Computed values

Ca2 Mg1 Pt2 (Immm, orthorhombic) | DFT-r2SCAN (remark: not checked against measurements) | electron-phonon coupling constant λ: 0.220 | transport electron-phonon coupling constant λ_tr (along a): 0.215 | transport electron-phonon coupling constant λ_tr (along b): 0.231 | transport electron-phonon coupling constant λ_tr (along c): 0.203 | logarithmic average phonon energy ω_log: 12.9 meV
S phase (Al2CuMg) | DFT-r2SCAN (remark: not checked against measurements) | electron-phonon coupling constant λ: 0.260 | transport electron-phonon coupling constant λ_tr (along a): 0.246 | transport electron-phonon coupling constant λ_tr (along b): 0.252 | transport electron-phonon coupling constant λ_tr (along c): 0.240 | logarithmic average phonon energy ω_log: 23.9 meV
beta′-AgZn (Pm-3m) | r2SCAN + SOC (remark: not checked against measurements) | electron-phonon coupling constant λ: 0.404 | transport electron-phonon coupling constant λ_tr: 0.438 | logarithmic average phonon energy ω_log: 9.02 meV
D011 Al3Ni | DFT-PBEsol (remark: not checked against measurements) | electron-phonon coupling constant λ: 0.306 | transport electron-phonon coupling constant λ_tr (along a): 0.286 | transport electron-phonon coupling constant λ_tr (along b): 0.310 | transport electron-phonon coupling constant λ_tr (along c): 0.297 | logarithmic average phonon energy ω_log: 23.7 meV
B2 Ta3 (P4/mbm, tetragonal) | r2SCAN + SOC (remark: not checked against measurements) | electron-phonon coupling constant λ: 0.202 | transport electron-phonon coupling constant λ_tr (along a): 0.211 | transport electron-phonon coupling constant λ_tr (along c): 0.204 | logarithmic average phonon energy ω_log: 26.7 meV
tantalum heminitride (Ta2N) (P-3m1, trigonal) | DFT-r2SCAN (remark: not checked against measurements) | electron-phonon coupling constant λ: 0.615 | transport electron-phonon coupling constant λ_tr (along a): 0.705 | transport electron-phonon coupling constant λ_tr (along c): 0.660 | logarithmic average phonon energy ω_log: 19.4 meV
CaCu5-type SrCu5 | r2SCAN + SOC (remark: not checked against measurements) | electron-phonon coupling constant λ: 0.300 | transport electron-phonon coupling constant λ_tr (along a): 0.278 | transport electron-phonon coupling constant λ_tr (along c): 0.327 | logarithmic average phonon energy ω_log: 13.5 meV
B3 V2 (Cmcm, orthorhombic) | DFT-r2SCAN (remark: not checked against measurements) | electron-phonon coupling constant λ: 0.320 | transport electron-phonon coupling constant λ_tr (along a): 0.327 | transport electron-phonon coupling constant λ_tr (along b): 0.329 | transport electron-phonon coupling constant λ_tr (along c): 0.336 | logarithmic average phonon energy ω_log: 42.1 meV
Ca1 Cu4 In1 (F-43m, cubic) | r2SCAN + SOC (remark: not checked against measurements) | electron-phonon coupling constant λ: 0.351 | transport electron-phonon coupling constant λ_tr: 0.348 | logarithmic average phonon energy ω_log: 14.2 meV
zirconium disilicide (ZrSi2) (Cmcm, orthorhombic) | RPBE (remark: not checked against measurements) | electron-phonon coupling constant λ: 0.218 | transport electron-phonon coupling constant λ_tr (along a): 0.216 | transport electron-phonon coupling constant λ_tr (along b): 0.221 | transport electron-phonon coupling constant λ_tr (along c): 0.213 | logarithmic average phonon energy ω_log: 26.3 meV
Ag2 Ge1 Li1 (Fm-3m, cubic) | r2SCAN + SOC (remark: not checked against measurements; the phonons aren't converged) | electron-phonon coupling constant λ: 0.546 | transport electron-phonon coupling constant λ_tr: 0.544 | logarithmic average phonon energy ω_log: 7.50 meV
ditantalum silicide (Ta2Si) (I4/mcm, tetragonal) | DFT-r2SCAN (remark: not checked against measurements) | electron-phonon coupling constant λ: 0.409 | transport electron-phonon coupling constant λ_tr (along a): 0.428 | transport electron-phonon coupling constant λ_tr (along c): 0.433 | logarithmic average phonon energy ω_log: 15.3 meV
CrB-type niobium monoboride | DFT-PBEsol (remark: not checked against measurements) | electron-phonon coupling constant λ: 0.230 | transport electron-phonon coupling constant λ_tr (along a): 0.224 | transport electron-phonon coupling constant λ_tr (along b): 0.232 | transport electron-phonon coupling constant λ_tr (along c): 0.224 | logarithmic average phonon energy ω_log: 35.3 meV
Li1 Pd2 Sn1 (Fm-3m, cubic) | r2SCAN + SOC (remark: not checked against measurements; the phonons aren't converged; the lattice has imaginary phonons at 295 K in one or more functionals) | electron-phonon coupling constant λ: 0.458 | transport electron-phonon coupling constant λ_tr: 0.523 | logarithmic average phonon energy ω_log: 8.45 meV
B2 IrAl (Pm-3m, cubic) | r2SCAN + SOC (remark: not checked against measurements) | electron-phonon coupling constant λ: 0.0975 | transport electron-phonon coupling constant λ_tr: 0.0712 | logarithmic average phonon energy ω_log: 16.2 meV
LaPd2Si2 (I4/mmm) | DFT-r2SCAN (remark: not checked against measurements) | electron-phonon coupling constant λ: 0.409 | transport electron-phonon coupling constant λ_tr (along a): 0.500 | transport electron-phonon coupling constant λ_tr (along c): 0.384 | logarithmic average phonon energy ω_log: 15.1 meV
fcc Ca (Fm-3m) | RPBE (remark: not checked against measurements) | electron-phonon coupling constant λ: 0.129 | transport electron-phonon coupling constant λ_tr: 0.116 | logarithmic average phonon energy ω_log: 12.3 meV
Heusler Ni2HfAl (Fm-3m) | DFT-r2SCAN (remark: not checked against measurements) | electron-phonon coupling constant λ: 0.724 | transport electron-phonon coupling constant λ_tr: 0.814 | logarithmic average phonon energy ω_log: 10.3 meV
B1 Lu1 Ni4 (P6/mmm, hexagonal) | RPBE (remark: not checked against measurements) | electron-phonon coupling constant λ: 0.210 | transport electron-phonon coupling constant λ_tr (along a): 0.197 | transport electron-phonon coupling constant λ_tr (along c): 0.212 | logarithmic average phonon energy ω_log: 17.4 meV
body-centered cubic niobium metal | DFT-PBEsol (remark: not checked against measurements) | electron-phonon coupling constant λ: 1.37 | transport electron-phonon coupling constant λ_tr: 1.25 | logarithmic average phonon energy ω_log: 12.1 meV [experiment: electron–phonon coupling constant = 0.97 (empirical, from tunnelling and Tc data)]
L12 ScRh3 | RPBE (remark: not checked against measurements) | electron-phonon coupling constant λ: 0.448 | transport electron-phonon coupling constant λ_tr: 0.488 | logarithmic average phonon energy ω_log: 16.2 meV
B2 RhAl (Pm-3m) | DFT-r2SCAN (remark: not checked against measurements) | electron-phonon coupling constant λ: 0.116 | transport electron-phonon coupling constant λ_tr: 0.101 | logarithmic average phonon energy ω_log: 21.2 meV
Au2InGa2 (P63/mmc) | r2SCAN + SOC (remark: not checked against measurements) | electron-phonon coupling constant λ: 0.454 | transport electron-phonon coupling constant λ_tr (along a): 0.425 | transport electron-phonon coupling constant λ_tr (along c): 0.460 | logarithmic average phonon energy ω_log: 9.30 meV
La1 Pt1 (Cmcm, orthorhombic) | r2SCAN + SOC (remark: not checked against measurements) | electron-phonon coupling constant λ: 0.460 | transport electron-phonon coupling constant λ_tr (along a): 0.455 | transport electron-phonon coupling constant λ_tr (along b): 0.442 | transport electron-phonon coupling constant λ_tr (along c): 0.431 | logarithmic average phonon energy ω_log: 8.49 meV